{"compound": "NiSiTe", "space_group": "Pbca", "method": "Meep, on r²SCAN", "ER of the wire-grid polarizer (WGP) at 365 nm [dB]": 35.4, "wire-grid transmittance T at λ = 365 nm [%]": 67}
{"compound": "BaCdSi", "space_group": "P4/nmm", "system": "gap: HSE06, wavelength: 365, period: 100, width: 30, height: 150", "method": "Meep, on r²SCAN", "ER of the wire-grid polarizer (WGP) at 365 nm [dB]": 30.8, "wire-grid transmittance T at λ = 365 nm [%]": 67}
{"compound": "MnCoSi₄", "space_group": "#64", "method": "Meep, on r²SCAN with the gap of HSE06", "ER of the wire-grid polarizer (WGP) at 365 nm [dB]": 55.2}
{"compound": "MgAgSb", "space_group": "F-43m", "method": "Meep, on r²SCAN", "ER of the wire-grid polarizer (WGP) at 365 nm [dB]": 39.1, "wire-grid transmittance T at λ = 365 nm [%]": 67}
{"compound": "Ba₉Pb₁₆Zr₈O₂₅Se₂S₁₄", "space_group": "#139", "system": "gap: HSE06, wavelength: 365, period: 100, width: 30, height: 150", "method": "Meep, on r²SCAN with the gap of HSE06", "ER of the wire-grid polarizer (WGP) at 365 nm [dB]": 43.2, "wire-grid transmittance T at λ = 365 nm [%]": 61}
{"compound": "CrB4", "space_group": "Pnnm", "method": "Meep, on r²SCAN", "ER of the wire-grid polarizer (WGP) at 365 nm [dB]": 33.3, "wire-grid transmittance T at λ = 365 nm [%]": 64}
{"compound": "W₁₂Si₂₃Bi₄As", "space_group": "#139", "method": "Meep, on r²SCAN", "ER of the wire-grid polarizer (WGP) at 365 nm [dB]": 46.9, "wire-grid transmittance T at λ = 365 nm [%]": 60}
{"compound": "Ta₃VMo₂Si₁₂", "space_group": "#21", "method": "Meep, on r²SCAN", "ER of the wire-grid polarizer (WGP) at 365 nm [dB]": 60.6, "wire-grid transmittance T at λ = 365 nm [%]": 58}
{"compound": "CdSb2Se2S2", "space_group": "R-3m", "system": "gap: own, wavelength: 365, period: 100, width: 30, height: 150", "method": "Meep, on r²SCAN+D4", "ER of the wire-grid polarizer (WGP) at 365 nm [dB]": 48.1, "wire-grid transmittance T at λ = 365 nm [%]": 60}
{"compound": "Sc₄SnSb₃", "space_group": "#221", "method": "Meep, on r²SCAN", "ER of the wire-grid polarizer (WGP) at 365 nm [dB]": 30.1, "wire-grid transmittance T at λ = 365 nm [%]": 65}
{"compound": "Sc₃PtAu₂Si₂Sb", "space_group": "#44", "method": "Meep, on r²SCAN with the gap of HSE06", "ER of the wire-grid polarizer (WGP) at 365 nm [dB]": 39.9, "wire-grid transmittance T at λ = 365 nm [%]": 63}
{"compound": "Sc₃Os₄Sn", "space_group": "#229", "system": "gap: HSE06, wavelength: 365, period: 100, width: 30, height: 150", "method": "Meep, on r²SCAN", "ER of the wire-grid polarizer (WGP) at 365 nm [dB]": 57.9, "wire-grid transmittance T at λ = 365 nm [%]": 58}
{"compound": "C54 NbSi₂", "space_group": "#70", "method": "Meep, on r²SCAN", "ER of the wire-grid polarizer (WGP) at 365 nm [dB]": 50.9, "wire-grid transmittance T at λ = 365 nm [%]": 60}
{"compound": "TiWSi₄", "space_group": "#181", "method": "Meep, on r²SCAN", "ER of the wire-grid polarizer (WGP) at 365 nm [dB]": 55.7, "wire-grid transmittance T at λ = 365 nm [%]": 59}
{"compound": "post-perovskite CaIrO₃", "method": "Meep, on r²SCAN", "ER of the wire-grid polarizer (WGP) at 365 nm [dB]": 10.5, "wire-grid transmittance T at λ = 365 nm [%]": 77}
{"compound": "NaLaAl₄Si₄", "space_group": "#164", "method": "Meep, on r²SCAN", "ER of the wire-grid polarizer (WGP) at 365 nm [dB]": 53.0, "wire-grid transmittance T at λ = 365 nm [%]": 59}
{"compound": "Sc₃Hf₄Ir₄Pt₃Sb₇", "space_group": "#160", "method": "Meep, on r²SCAN with the gap of HSE06", "ER of the wire-grid polarizer (WGP) at 365 nm [dB]": 65.6, "wire-grid transmittance T at λ = 365 nm [%]": 57}
{"compound": "LiIn₃AlGeSb₃", "space_group": "#8", "method": "Meep, on r²SCAN with the gap of HSE06", "ER of the wire-grid polarizer (WGP) at 365 nm [dB]": 56.7, "wire-grid transmittance T at λ = 365 nm [%]": 57}
{"compound": "WGaSi", "space_group": "#129", "method": "Meep, on r²SCAN", "ER of the wire-grid polarizer (WGP) at 365 nm [dB]": 40.1, "wire-grid transmittance T at λ = 365 nm [%]": 61}
{"compound": "wurtzite InSb", "method": "Meep, on r²SCAN with the gap of HSE06", "ER of the wire-grid polarizer (WGP) at 365 nm [dB]": 46.1, "wire-grid transmittance T at λ = 365 nm [%]": 61}
{"compound": "LaRuIrB2", "space_group": "F222", "method": "Meep, on r²SCAN", "ER of the wire-grid polarizer (WGP) at 365 nm [dB]": 33.6, "wire-grid transmittance T at λ = 365 nm [%]": 64}
{"compound": "WNiB", "space_group": "#189", "method": "Meep, on r²SCAN", "ER of the wire-grid polarizer (WGP) at 365 nm [dB]": 39.2, "wire-grid transmittance T at λ = 365 nm [%]": 64}
{"compound": "IrTe₃", "space_group": "#29", "system": "gap: HSE06, wavelength: 365, period: 100, width: 30, height: 150", "method": "Meep, on r²SCAN+rVV10", "ER of the wire-grid polarizer (WGP) at 365 nm [dB]": 43.2, "wire-grid transmittance T at λ = 365 nm [%]": 62}
{"compound": "YTaPt₂Sn₂", "space_group": "#122", "method": "Meep, on r²SCAN with the gap of HSE06", "ER of the wire-grid polarizer (WGP) at 365 nm [dB]": 38.5, "wire-grid transmittance T at λ = 365 nm [%]": 64}
{"compound": "TaRuBi", "space_group": "F-43m", "method": "Meep, on r²SCAN with the gap of HSE06", "ER of the wire-grid polarizer (WGP) at 365 nm [dB]": 45.3, "wire-grid transmittance T at λ = 365 nm [%]": 61}
{"compound": "SrCaMg₄BiSb₃", "space_group": "#156", "method": "Meep, on r²SCAN with the gap of HSE06", "remark": "a lower bound", "ER of the wire-grid polarizer (WGP) at 365 nm [dB]": 67.6}
{"compound": "Ca₃ThGe₄", "space_group": "#25", "method": "Meep, on r²SCAN", "ER of the wire-grid polarizer (WGP) at 365 nm [dB]": 32.5, "wire-grid transmittance T at λ = 365 nm [%]": 65}
{"compound": "TlPb₂LaSnSe₄S", "space_group": "#160", "method": "Meep, on r²SCAN with the gap of HSE06", "ER of the wire-grid polarizer (WGP) at 365 nm [dB]": 62.5, "wire-grid transmittance T at λ = 365 nm [%]": 58}
{"compound": "W3Re2C2N", "space_group": "P-6m2", "system": "gap: HSE06, wavelength: 365, period: 100, width: 30, height: 150", "method": "Meep, on PBEsol", "ER of the wire-grid polarizer (WGP) at 365 nm [dB]": 54.3, "wire-grid transmittance T at λ = 365 nm [%]": 57}
{"compound": "Bi₂Se₂S", "space_group": "#166", "system": "gap: G0W0, wavelength: 365, period: 100, width: 30, height: 150", "method": "Meep, on r²SCAN with the gap of G0W0 from r²SCAN", "ER of the wire-grid polarizer (WGP) at 365 nm [dB]": 49.7, "wire-grid transmittance T at λ = 365 nm [%]": 56}
{"compound": "Bi2MgSnS5", "space_group": "P3m1", "method": "Meep, on r²SCAN with the gap of HSE06", "ER of the wire-grid polarizer (WGP) at 365 nm [dB]": 46.2, "wire-grid transmittance T at λ = 365 nm [%]": 55}
{"compound": "MgNiTe", "space_group": "#216", "method": "Meep, on r²SCAN", "ER of the wire-grid polarizer (WGP) at 365 nm [dB]": 27.4, "wire-grid transmittance T at λ = 365 nm [%]": 66}